Simulation summary

At the PBEsol level, Zr₂CoCu (space group Pm) (-1.5% strain applied along the [001] axis) shows a longest Co–X distance (X = first-shell neighbor) of 2.752 Å.